* low-density a-InGaZnO₄ (ρ = 5.53 g/cm³), Ga atom (bonded to 4 O; 3.36 Å from the defect) at interstitial H (charge -1; as H on metal; nearest metals Zn at 1.7 Å, In at 1.9 Å, Ga at 3.1 Å, Ga at 3.4 Å and Zn at 3.4 Å): HSE06 on r²SCAN geometries (remark: such values missed their lab check; a learned potential made the glass; usually not the lowest form at this charge; the sign means little, as η is near 1) C_Q(⁷¹Ga) -18.4 MHz